{"formula": "[Zn(NH3)(H2O)5]²⁺(aq)", "case": "octahedral coordination, spin singlet", "xc": "B3LYP-D4/C-PCM with 12 explicit outer waters", "mean Zn–N(ammine) distance [Å]": 2.104, "mean Zn–O(H2O) bond length [Å]": 2.173, "number of H-bonds donated to outer-shell waters": 10, "number of hydrogen bonds accepted from outer-sphere water molecules": 4}